Calculated properties

Crystal; Space group; System; experiment; Theory; Remark; Result
ScSbSe2Te2; P-6m2; -; -; rSCAN; -; N(E) within ~0.2 eV of E_F 0.610 states/eV per atom
ordered ZnSe0.5Te0.5; P3m1; -; ZnSe0.5Te0.5 (alloy, F-43m): band gap = 2.3 eV; revPBE; -; calculated band gap 0.55 eV
AlGaNAs; P-6m2; -; -; vdW-DF-cx; -; volume per atom 20.4 Å^3/atom
TaAu7; Im-3m; -; -; PBE; -; volume per atom 17.9 Å^3/atom
PbCaTa2O6; P4/mmm; at 8 GPa; -; HSEsol; -; calculated band gap 0.00 eV
In2GaSb3; P3m1; -; -; PET-OMAD-S (machine-learned potential); -; volume per atom 32.6 Å^3/atom
hafnium(IV) selenide (HfSe2); -; two-dimensional crystal; -; LDA; -; EA 5.25 eV
ordered WS1.5Se0.5; P3m1; (0001) biaxial strain, ε_∥ = +2.4%, ε_⊥ = 0; -; PBE+D3(BJ); doubtful; "average ε_∞ 12.18; long-wavelength refractive index n_∞ averaged over polarisation directions 3.490"